DFT results

| Crystal | Symmetry | System | Method | Remark | Result |
|---|---|---|---|---|---|
| Ge2 Pd3 Ru3 Si1 | P-6 | - | PET-OMAD-S (machine-learned potential) | - | elastic constant C44 85.66 GPa; Poisson's ratio (Hill average) 0.389; longitudinal speed of sound in a polycrystal 5.063 km/s; transverse speed of sound in a polycrystal 2.157 km/s; elastic Debye temperature 299.2 K |
| Hg1 Se2 Te2 Zn3 | R3m | +2% strain along [1-100], no Poisson relaxation | r2SCAN | without LO-TO splitting | highest zone-center phonon 216 cm-1 |